Calculated properties

formula & space group & case & method & result \\
\hline
AlGa2InSb4 & P-42m & - & DFT (r2SCAN) & a-axis lattice constant 6.245 Å; unit cell dimension c 6.260 Å \\
SnSe2 & - & sheet & DFT (r2SCAN) & a-axis lattice constant 3.835 Å; thickness between the outermost atoms 3.147 Å \\
MoYN3 & C2/c & - & DFT (r2SCAN) & a-axis lattice constant 10.92 Å; unit-cell edge length b 9.394 Å; unit cell dimension c 6.199 Å; D_calc 5.065 g/cm3; mean nearest-neighbour distance 1.913 Å; cell angle beta (conventional cell) 110.7 degrees \\
Ge2SiC & Pm & Ga atom occupying a Si lattice site (next to 3 C), substituted fraction x = 1/6 & DFT (r2SCAN) & a-axis lattice constant 6.344 Å; unit-cell edge length b 3.489 Å; unit cell dimension c 8.720 Å; mean dopant–neighbour distance over the 3 closest atoms 2.112 Å; relative change in volume per atom 0.771 % \\
Ni3C & R-3c & Ta substituting for Ni, 16.7% Ta & DFT (r2SCAN) & a-axis lattice constant 4.615 Å; unit cell dimension c 13.54 Å; mean dopant–neighbour distance over the 2 closest atoms 2.148 Å; relative change in volume per atom 9.423 % \\
Y2GeO5 (yttrium oxyorthogermanate) & C2/c & Cu atom occupying a Ge lattice site, substituted fraction x = 1/4 & DFT (r2SCAN) & a-axis lattice constant 14.92 Å; unit-cell edge length b 6.788 Å; unit cell dimension c 10.41 Å; mean dopant–neighbour distance over the 4 closest atoms 1.810 Å; relative change in volume per atom -1.259 % \\
Sr2Ta2O7 (strontium pyrotantalate) & Cmcm & Sc atom occupying a Sr lattice site (6-fold site), x_Sc = 25% & DFT (r2SCAN) & a-axis lattice constant 3.945 Å; unit-cell edge length b 26.78 Å; unit cell dimension c 5.594 Å; mean dopant–neighbour distance over the 6 closest atoms 2.286 Å; relative change in volume per atom -4.114 % \\
Al3PtTi2 & P63/mmc & - & DFT-PBEsol & a-axis lattice constant 5.142 Å; unit cell dimension c 8.064 Å \\
ZnBe2Te3 & Cc & Ag atom occupying a Zn lattice site, substituted fraction x = 1/6 & DFT (r2SCAN) & a-axis lattice constant 7.130 Å; unit-cell edge length b 12.34 Å; unit cell dimension c 7.109 Å; mean dopant–neighbour distance over the 4 closest atoms 2.716 Å; relative change in volume per atom 0.428 % \\
TiAuZn2 & Fm-3m & - & DFT (r2SCAN) & a-axis lattice constant 6.231 Å; D_calc 10.31 g/cm3; mean nearest-neighbour distance 2.698 Å; shortest interatomic distance 2.698 Å \\
Cu2BaO2 & I41/amd & Ag atom occupying a Cu lattice site, substituted fraction x = 1/12 & DFT (r2SCAN) & a-axis lattice constant 5.742 Å; unit cell dimension c 10.10 Å; mean dopant–neighbour distance over the 2 closest atoms 2.084 Å; relative change in volume per atom 1.088 % \\
Sn2CdAs2 & R-3m & - & DFT (r2SCAN) & a-axis lattice constant 4.063 Å; unit cell dimension c 25.90 Å; D_calc 6.724 g/cm3; mean nearest-neighbour distance 2.791 Å; shortest interatomic distance 2.760 Å \\